Simulation summary

monoclinic Nb2VCr21 (C2/m) by DFT (PBEsol) → bulk modulus B0 263 GPa
trigonal Ta3Nb4C2N5 (P3m1) by DFT (PBEsol) → bulk modulus B0 330 GPa
cubic W4IrRh3Ni16 (P-43m) by MACE-MPA-0 (machine-learned potential) → bulk modulus B0 300 GPa
Sr2Au2Sb (Immm) by PET-MAD-S 1.6 (machine-learned potential) → bulk modulus B0 48 GPa
cubic NiAl2 (Fm-3m) by MACE-MPA-0 (machine-learned potential) → bulk modulus B0 108 GPa
orthorhombic Ta4NbW5 (Cmmm) by PET-MAD-S 1.6 (machine-learned potential) → bulk modulus B0 180 GPa
AuAgBiSe3 (P21/m) by PET-OMAD-S (machine-learned potential) → bulk modulus B0 39 GPa
rhombohedral Sc4Rh2AuCu (R-3m) by DFT (PBEsol) → bulk modulus B0 129 GPa
tetragonal CuAgZnSnS4 (I-4) by vdW-DF-cx → bulk modulus B0 67 GPa
CoPt2Pd (P4/mmm) by MACE-MPA-0 (machine-learned potential) → bulk modulus B0 227 GPa
tetragonal Mo8Cr (I4/mmm) by SevenNet-l3i5 (machine-learned potential) → bulk modulus B0 263 GPa
monoclinic NaLiMgTe2 (Cm) by PET-MAD-S 1.6+D3(BJ) (machine-learned potential) → bulk modulus B0 26 GPa
tetragonal YZrGe (P4/nmm) by PET-MAD-S 1.6 (machine-learned potential) → bulk modulus B0 76 GPa
tetragonal Nb2In5 (P4/mbm) by PET-OMAD-S (machine-learned potential) → bulk modulus B0 96 GPa
tetragonal LiSrSb (P4/nmm) by PET-MAD-S 1.6 (machine-learned potential) → bulk modulus B0 35 GPa
tetragonal Co3Pd (I4/mmm) by DFT (PBEsol) → bulk modulus B0 224 GPa
orthorhombic Hf4Zr2FeAs2 (Amm2) by hybrid DFT (HSE06) → bulk modulus B0 140 GPa
monoclinic V10Mn (C2/m) by SevenNet-l3i5 (machine-learned potential) → bulk modulus B0 181 GPa
hexagonal ScPd6PbGe (P-6) by PET-OMAD-S (machine-learned potential) → bulk modulus B0 142 GPa
trigonal Np2TaRh9 (P-3m1) by MACE-MPA-0 (machine-learned potential) → bulk modulus B0 224 GPa
tetragonal BaMg6Ag2 (P4/mmm) by DFT (PBEsol) → bulk modulus B0 39 GPa
ZnGa2Po3Te (Cm) by PET-MAD-S 1.6 (machine-learned potential) → bulk modulus B0 33 GPa
tetragonal AuIn2 (I4/mcm) by PET-OMat-S (machine-learned potential) (remark: doubtful: it relaxed to a cell whose proportions differ from the given one's by over 8%) → bulk modulus B0 53 GPa
hexagonal SrAg3Al2 (P6/mmm) by PET-OMAD-S (machine-learned potential) → bulk modulus B0 71 GPa
triclinic Cd4Hg4TeS7 (P1) by Stillinger-Weber (force field) → bulk modulus B0 61 GPa
La2Ni2Zn (C2/m) by MACE-MPA-0 (machine-learned potential) → bulk modulus B0 64 GPa
rhombohedral Sr3Ni3Ga4 (R3m) by PET-OMat-S (machine-learned potential) → bulk modulus B0 56 GPa
Mg3TaTi2Os6 (Cmmm) by DFT (PBEsol) → bulk modulus B0 195 GPa
monoclinic AuBS2 (P21) by DFT (r2SCAN) → bulk modulus B0 55 GPa
monoclinic Mn3Zn2Ga2 (C2/m) by DFT (PBEsol) → bulk modulus B0 112 GPa
orthorhombic Cd2Hg2SSe3 (Amm2) by MACE-MPA-0 (machine-learned potential) → bulk modulus B0 40 GPa
monoclinic Pt5B2 (C2/c) by DFT (PBEsol) → bulk modulus B0 254 GPa